Computed values

MgGa₉Al₂ (P6/mmm) was studied in r2SCAN, where its unscreened plasma energy of free electrons equals 9.34 eV, its least unscreened plasma energy over polarisations equals 8.54 eV, its lowest plasmon equals 13.83 eV, its plasmonic quality −ε1/ε2 at 633 nm equals 3.5, its sunlight absorbed by an opaque piece equals 7 % and its daylight through a 10 nm film equals 10 %.

Within r2SCAN, CaRh2Zn3 (P6/mmm) is found to have a unscreened plasma energy of free electrons of 3.88 eV, a least unscreened plasma energy over polarisations of 2.49 eV, a lowest plasmon of 12.72 eV, a plasmonic quality −ε1/ε2 at 633 nm of 0.32, a sunlight absorbed by an opaque piece of 39 % and a daylight through a 10 nm film of 34 %.

HfZrBiAs (P6̄m2) was studied in r2SCAN, where its unscreened plasma energy of free electrons equals 2.31 eV, its least unscreened plasma energy over polarisations equals 2.01 eV, its lowest plasmon equals 17.58 eV, its sunlight absorbed by an opaque piece equals 48 %, its daylight through a 10 nm film equals 27 % and its width of hyperbolic range equals 0.00 eV.

Hf2InP (R3m) was studied in r2SCAN, where its unscreened plasma energy of free electrons equals 3.70 eV, its least unscreened plasma energy over polarisations equals 3.19 eV, its lowest plasmon equals 17.72 eV, its sunlight absorbed by an opaque piece equals 48 %, its daylight through a 10 nm film equals 24 % and its width of hyperbolic range equals 0.00 eV.

MgNiRuP₂ (I4̄m2) was studied in r2SCAN, where its unscreened plasma energy of free electrons equals 2.78 eV, its least unscreened plasma energy over polarisations equals 2.16 eV, its lowest plasmon equals 20.98 eV, its plasmonic quality −ε1/ε2 at 633 nm equals 0.18, its sunlight absorbed by an opaque piece equals 48 % and its daylight through a 10 nm film equals 35 %.

Within r2SCAN, Pd₂CuSb (Fm3̄m) is found to have a unscreened plasma energy of free electrons of 6.72 eV, a lowest plasmon of 12.59 eV, a sunlight absorbed by an opaque piece of 36 %, a daylight through a 10 nm film of 39 % and a mean interband ε2 from 800 to 2500 nm of 17.

Sc₂Ni₁₂Si₇ (P3̄) was studied in r2SCAN, where its unscreened plasma energy of free electrons equals 2.40 eV, its least unscreened plasma energy over polarisations equals 2.18 eV, its lowest plasmon equals 18.81 eV, its sunlight absorbed by an opaque piece equals 44 %, its daylight through a 10 nm film equals 27 % and its width of hyperbolic range equals 0.00 eV.

Within r2SCAN+rVV10, Ca₂SnS (R3̄m) is found to have a unscreened plasma energy of free electrons of 4.26 eV, a least unscreened plasma energy over polarisations of 0.30 eV, a lowest plasmon of 1.26 eV, an interband onset of 1.18 eV, a width of clear window above plasmon of 0.00 eV and a plasmonic quality −ε1/ε2 at 633 nm of 0.05.